α-quartz SiO2(10-10) surface with 7.6 vicinal silanols/nm², band of the rock of CH3 bonded to Si (mixed with the antisymmetric Si-C stretch of CH3 bonded to Si; the 2nd highest in wavenumber of 3 such; 2 modes per cell) at the reacting site after the step O-H* + SiMe3(NMe2) → O-SiMe3* + HNMe2, 1.3 nm² cell; DFT (PBEsol) (remark: not checked against measurements; the product may have lower forms; rough, from few k-points); in-plane IR intensity per cell (x + y) 87 km/mol